| Formula | Symmetry | Case | Theory | Remark | Theoretical tensile strength, taken at the first true-stress peak [GPa] | Engineering strain at the peak of the tensile stress–strain curve [%] | Ideal tensile strength change (σ_alloy − σ_host)/σ_host [%] |
|---|---|---|---|---|---|---|---|
| Cu | Fm-3m | ordered alloy with Ti substituting for 1 of 16 Cu atoms, neutral Im-3m Cu15Ti cell, [110] uniaxial tensile loading, all other stresses relaxed to zero | RPBE | not checked against measurements; earlier instabilities weren't tested | 3.83 | 6.9 | -13.6 |